Calculated properties

When monoclinic Sr2MgPt2Sn3 (space group Cm, No. 8) is calculated with DFT-PBEsol, the minimum optical phonon frequency ω_min at the Γ point (imaginary modes negative) is 67.49 cm⁻¹.

We ran DFT-PBEsol on La_Ca in calcium-intercalated graphite (CaC6) (1 out of 8) (remark: doubtful) and found that its substitutional energy is -0.40 eV.

We ran DFT-PBEsol on the (10-10) surface of Ru2Ir2CuAl3 (space group R-3m) (3.6 Å film) and found that its electronic DOS in a window of about ±0.2 eV centered on the Fermi energy is 0.969 states/eV per atom.

We ran DFT-HSE06 on Cu_S^{0} in orthorhombic Cu2ZnGeS2Se2 (space group Fmm2, No. 42) (40-atom supercell, elemental reference states) (remark: doubtful: it includes the strain energy of another functional's geometry) and found that its defect formation energy is 3.21 eV.

We ran r2SCAN+SOC on the (11-20) face of rhombohedral LaPdAuIn (space group R3m, No. 160) (film thickness 4.7 Å) and found that its E_vac − E_F is 3.00 eV.

When orthorhombic ordered Zn0.8Cd0.2S0.6Se0.4 (space group Immm, No. 71) is calculated with DFT-PBEsol, the electronic DOS in a window of about ±0.4 eV centered on the Fermi energy is 0.276 states/eV per atom.

We ran optB86b-vdW on rhombohedral La3Y5S8 (space group R-3m, No. 166) and found that its electronic DOS in a window of about ±0.4 eV centered on the Fermi energy is 0.512 states/eV per atom.

We ran r2SCAN+rVV10 on Ti_In (site 1 of 4) in rhombohedral In4Al3PAs6 (space group R3m, No. 160) (1 out of 12) and found that its total magnetic moment per cell is 1 μ_B and its maximum local spin moment is 0.798 μ_B.